Simulation summary

## orthorhombic MgZn3O4 (Amm2, No. 38)
r2SCAN results
hole mass (harmonic mean over directions): 0.739 m_e

## (0001)-oriented quartz-type GeO2 surface, 9.5 Å thick
PBEsol results
ionization energy: 8.2 eV

## (010)-oriented monoclinic Pt3Se2Te4 surface (Cm, No. 8), 6.0 Å thick
PBE results
density of states within about 0.2 eV of the Fermi level: 0.483 states/eV per atom

## orthorhombic TaMoN2 (Pmm2, No. 25)
LAK results
density of states within about 0.4 eV of the Fermi level: 0.379 states/eV per atom

## rhombohedral In3GaO6 (R3, No. 146)
HSE06@PBE results
theoretical band gap: 2.9 eV

## (10-10)-oriented hexagonal close-packed Al surface, 12.3 Å thick
PBE results
work function: 4.0 eV
experimental value: Al (phase not stated): work function 4.2 eV (average over surfaces)

## trigonal ScAlN2 (P3m1, No. 156)
PBE results
theoretical smallest direct gap: 3.317 eV

## CsBiMo2O8 (P-3m1)
PET-MAD-S 1.6 (machine-learned potential) results
volume: 22 Å³/atom